| formula | system | theory | remark | excess normal force per unit width per face along the 5.08 Å cell edge (positive in tension) [N/m] | excess stress per surface transverse to the 5.08 Å cell edge (positive values tensile) [N/m] | absolute excess shear stress per surface along the 5.08 Å lattice vector [N/m] |
|---|---|---|---|---|---|---|
| isolated slab with 2 metal-atom layers built from bulk antipolar Pbca ZrO2 in the (010) orientation | indexed on a 10.1 × 5.3 × 5.1 Å cell, bare | r2SCAN+rVV10 | not checked against measurements; the film left that phase as it relaxed, and what it became depends on the search | -1.54 | -3.47 | 0.00 |